Simulation summary

V3W2Re2Os2Al (I4/mmm); DFT-r2SCAN; shear modulus: 146 GPa; Young's modulus (Y): 376 GPa